Calculated properties

- bare (0001)-oriented cobalt surface, ordered monolayer of the thiol C4H10S (R-SH → RS* + ½ H2, R = butyl), coverage 3.81 molecules nm⁻², 1 per surface cell: BEEF-vdW on rev-vdW-DF2 geometries (remark: not checked against measurements; uncertain by about 0.2 μB) adsorption-induced change in the spin magnetic moment of the ferromagnetic slab -0.5 μB per molecule